Computed values

1. clean (111) surface of rhodium, surface Rh atom (bonded to 9 Rh, and to C of the adsorbate; 0.1 Å above the adsorbate-free surface's top heavy atom; one of 3 alike) beside the adsorbed product of the step NMe2* → NMe* + CH3* (earlier: NMe2 is adsorbed alone), areal coverage of 1.01 per square nanometer: PBEsol ΔSCF on r2SCAN+rVV10 geometries (remark: its lab check passed, but had no case like this; the product may have lower forms) core-level Rh 3d5/2 binding energy (from the Fermi level, calibrated to one measured line) 306.96 eV, core-level Rh 3d5/2 binding-energy shift (relative to the substrate's own line) -0.26 eV